At the HSE level, C on O's site next to Y on Hf's site in HfZrO4 in Pc (an ordered alloy, in its lowest form at each charge) (remark: not checked against measurements) shows a change in formation energy at a hydrostatic volume change of -1.5% (charge -1, Fermi level at the valence band top) of 219 meV, a change in formation energy at a hydrostatic volume change of +1.5% (charge -1, Fermi level at the valence band top) of -205 meV, a change in formation energy at -2% biaxial strain in the (001) plane (charge -1, Fermi level at the valence band top) of 165 meV, a change in formation energy at -1% strain under uniaxial stress along [100] (charge -1, Fermi level at the valence band top) of 53 meV and a change in formation energy at +1% strain under uniaxial stress along [100] (charge -1, Fermi level at the valence band top) of -49 meV. According to r2SCAN+rVV10, the reaction Na-O + NH3 → Na-NH2 + H-O of one molecule with one Na-O bond in amorphous Na2Si2O5 (at one 2.24 Å bond picked as typical, with the attacked Na bonded to 5 O, and the leaving O to 1 Si and 3 Na at angles of 86°, 116° and 120° to the bond) (remark: this method missed its lab check on reaction energies; a learned potential made the glass; other bonds change too; the search is unsure in glasses with a metal; the attacked bond doesn't fully break; includes a lasting rearrangement of the glass) has a reaction energy (from the free gas and the empty glass, negative if favourable) of 1.25 eV.